First-principles data

Within DD-PBE0 on HSE06 geometries, B on Si's site next to C on N's site in β-Si3N4 in P63/m (charge +1, spin 1/2, on the N site with 3 Si at a mean 1.73 Å, about C1 symmetry, nucleus: N with 3 Si at 1.73 to 1.74 Å, 2.77 Å from the atom with the most spin) is found to have a ¹⁴N isotropic hyperfine coupling constant of 9.41 MHz, a nitrogen-14 anisotropic hyperfine parameter (A∥ − a)/2 of 2.34 MHz, a ¹⁴N nuclear quadrupole coupling constant of -2.21 MHz and a ∫(ρ↑ − ρ↓) dV over the atom's Voronoi cell of 0.042 electrons.
Within r2SCAN+rVV10, the etch step *Al + *OH + HBr(g) → *Al-Br + H2O(g) (HBr turning OH into H2O; once the site has reacted with 1 HBr) on clean α-Al$_2$O$_3$(0001) surface (in-plane cell area of 1.37 nm²) is found to have a ZPE correction to E$_a$ (adsorbed state → TS) of -0.02 eV, a vibrational zero-point correction to the saddle-point energy relative to the infinitely separated reactants of 0.02 eV, a zero-point energy correction to the adsorption energy prior to reaction of 0.04 eV and a ZPE(separated products) − ZPE(separated reactants) of 0.02 eV.
A C atom (bonded to 2 H and 2 C) of intact adsorbed EtCOOH on dried amorphous SiO2, with strained, exposed Si and 1.4 free OH per nm² (coverage 0.69 per nm²) was studied in r2SCAN ΔSCF on r2SCAN+rVV10 geometries (remark: its lab check passed, but had no case like this; one small patch, and a learned potential made the glass; the surface is metastable, as it has a lower form; at best metastable, as a reacted form is lower), where its C 1s XPS peak position on a binding-energy scale zeroed at the adsorbate-free surface's vacuum level and calibrated with one measured line equals 292.05 eV.
one Ru atom replacing one Si atom 3.0 Å under the Si-terminated (111) face of NiSi$_2$ (Ru displaced from the lattice site after relaxation) was studied in rev-vdW-DF2, where its height of Ru relative to the top atomic plane of the clean surface equals -2.27 angstrom, its Δr(Ru) relative to the lattice site equals 2.37 angstrom, its closest ruthenium–silicon contact distance equals 2.40 angstrom, its closest ruthenium–nickel contact distance equals 2.68 angstrom, its Bader charge on Ru equals -0.71 e and its maximum host-atom displacement equals 0.29 angstrom.
Within harmonic transition-state theory on optB88-vdW//rev-vdW-DF2, the Langmuir–Hinshelwood step Al(CH$_3$)$_2$* + MoO$_2$Br$_2$* → Al(CH$_3$)$_2$Br* + MoO$_2$Br* on Mo(110) (remark: the same calculation in rev-vdW-DF2 missed its lab check on barriers; only an estimate, as no saddle converged; a reactant or product has no intact minimum) is found to have a log₁₀(k$_1$/s⁻¹), forward step, per site with θ = 1 for each adsorbed reactant, T = 200 °C of 8.8, a log₁₀(k$_1$/s⁻¹), forward step, per site with θ = 1 for each adsorbed reactant, T = 300 °C of 9.4 and a log₁₀(k$_1$/s⁻¹), forward step, per site with θ = 1 for each adsorbed reactant, T = 400 °C of 9.8.
AlCp adsorbed on Al/Rh-terminated RhAl(110) was studied in detailed balance with unit sticking on r2SCAN+rVV10//rev-vdW-DF2 (remark: the same calculation in rev-vdW-DF2 missed its lab check on binding energies), where its log10(k$_d$/s⁻¹) for desorption at 200 °C equals -21.1, its log10(k$_d$/s⁻¹) for desorption at 300 °C equals -14.6 and its log10(k$_d$/s⁻¹) for desorption at 400 °C equals -10.1.
Within LAK on r2SCAN geometries, a Zn atom (bonded to 4 O at 1.91 to 2.08 Å) in amorphous In-Ga-Zn oxide (In:Ga:Zn = 4:2:3) (defect-free, quenched sample 4) (remark: such values missed their lab check; a learned potential made the glass) is found to have a zinc-67 quadrupolar coupling C_Q of -20.1 MHz.
Within r2SCAN+rVV10, pseudomorphic Pd on Ag(111) is found to have a lattice mismatch strain with respect to the film's own fcc (111) (positive for a film in tension) of 4.8 %.
an interstitial N$_2$ molecule in a-InGaO with In:Ga = 1:5 (cavity-adjacent position occupied in the 0 charge state by molecular N$_2$, both N atoms uncoordinated by metal, ε$_F$ at the CBM, chemical potential taken from N$_2$ gas) was studied in HSE (remark: a learned potential made the glass; not checked against measurements; without dispersion; one site in one model), where its E$_f$ (q = 0) equals 1.94 eV.
The reaction HfCl4 → HfCl3* + Cl* at a full inhibitor layer of tris(dimethylamino)(methyl)silane (bound by SiMe(NMe2)3 → SiC5H15N2* + C2H6N*; 1.3 per nm²) on clean W(110) surface (surface cell area 1.48 nm², p = 10 Pa) was studied in transition-state theory on rev-vdW-DF2//r2SCAN+rVV10 (remark: not checked against measurements; a higher saddle may lie on the way; a product has no bond to the surface, and might desorb; from a constrained structure, not a true saddle; other bonds change too; the inhibitors move aside, over an unknown barrier; the top may be a constrained point on the way into the layer; with estimated vibrations), where its log10(k_−1/s⁻¹) for the reverse step at 250 °C equals -3.4.
Within r²SCAN, Mo on W's site in 2H-WSe2 in P63/mmc (2H polytype, at the measured lattice, charge 0) is found to have a Se Bader charge (mean of 6 atoms, 2.5 Å from defect centre) of -0.53 e, a W Bader charge (mean of 6 atoms, 3.3 Å from defect centre) of 1.08 e and a Se Bader charge (mean of 3 atoms, 4.1 Å from defect centre) of -0.54 e.
The point defect Fe$_{Si}$ in 4H-SiC in P6$_3$mc (4H phase, 1×10²⁰ cm⁻³ defects on Si h sites, charge state +1, 1 unpaired spin each, without free-carrier scattering, orientationally averaged) was studied in r2SCAN + T-matrix and Boltzmann transport (remark: this method missed its lab check on dopants that give free carriers; the defect's scattering is probably a little low; leaves out scattering by the defect's spin or reorientation), where its κ$_L$ reduction at 300 K equals 45 % and its thermal resistivity increment ΔW (300 K) equals 1.9 m K/kW.
Within ωB97M-V/SMD//B3LYP-D4, the aqueous cleavage of the Si-Si bond of SiH2(OH)-SiH2CH3 (a cluster model of carbon-doped silicon) by water (extra explicit H2O: 3, medium: pure water, mechanism: direct with no adduct) (remark: this method missed its lab check) is found to have a complexation free energy at 25 °C (reactant complex minus separated reactants) of 15.7 kJ/mol, a Gibbs energy at 25 °C of the activated complex (forming Si···O, breaking Si···Si, transfer of 4 H) minus that of the isolated reactants of 130.1 kJ/mol and a relative free energy of the product complex (PC) at 25 °C, with the sum of the isolated reactants set to zero of -92.3 kJ/mol.
Within GGA-PBEsol, the Si-terminated fluorite CoSi2(111) / B20 CoSi(001) junction (listed from the bottom up, matched at 5:3 surface cells, strained by up to 2.5%, each crystal's close-packed rows turned from the last one's by 7°) (remark: the same calculation in r2SCAN missed its lab check; an idealized interface) is found to have an adhesion energy of CoSi on CoSi$_2$ of 2.88 J m⁻².
Within PBEsol + non-self-consistent spin-orbit coupling on rescaled r2SCAN geometries, a freestanding [110]-oriented nanowire, 0.8 nm in diameter, of TaAs in I4$_1$md (14-atom Ta$_7$As$_7$ repeat unit, axial transport at 300 K) (remark: not checked against measurements; partly reconstructed from the ideal cut; very sensitive to the Fermi level) is found to have a conductance in the ballistic limit of 1.00 G₀, a ballistic conductance per unit cross-sectional area of 0.157 ×10¹⁵ S/m², a Sharvin conductance per unit area relative to the bulk value of 4.39 and a conductivity relative to bulk at the same constant relaxation time of 3.82.
Within HSE, the point defect Ge$_{i}$ in Ge-I (at the measured lattice, charge +1, spin 1/2, about Cs symmetry, nucleus: Ge with 4 Ge at 2.41 to 2.55 Å, part of the defect and with the most spin) (remark: this charge is never the stable one; the isotropic part lacks core polarization) is found to have an a$_{iso}$(⁷³Ge) of -76.0 MHz and a ⁷³Ge dipolar hyperfine constant T (A∥ = a$_{iso}$ + 2T) of -20.3 MHz.